Within r2SCAN+rVV10 shifted to the HSE06 gap, Ba4Co2S4I5 (I4/m, No. 87) is found to have a computed onset above band gap of 0.68 eV, an onset of direct absorption at 10 per μm of 2.74 eV, a direct absorption at 589 nm of 0.16 per μm and an efficiency of an ideal solar cell 0.5 μm thick by direct absorption of 11.1 %.